Computed values

[transition-state theory on optB88-vdW//r2SCAN+rVV10] a-SiO2 with a surface OH coverage of 4.1 per nm², reaction Mo(cht)(CO)3 → Mo(cht)(CO)2* + CO (Mo(cht)(CO)3 = tricarbonyl(cycloheptatriene)molybdenum) at a full inhibitor layer of trimethoxy(propyl)silane (bound by Si(nPr)(OMe)3 + H* → SiC5H13O2* + CH4O; 2.8 per nm²), 1.45 nm² cell, gas at 10 Pa (remark: not checked against measurements; a structure isn't fully relaxed; from a constrained structure, not a true saddle; one patch of a glass that a learned potential made; the final products' energy is unknown; the slab has a lower form; with estimated vibrations): log10 of the net rate per site in s⁻¹ at 150 °C, ignoring competing reactions = -50.5, log10 of the net rate per site in s⁻¹ at 250 °C, ignoring competing reactions = -41.1, log10 of the net rate per site in s⁻¹ at 350 °C, ignoring competing reactions = -34.7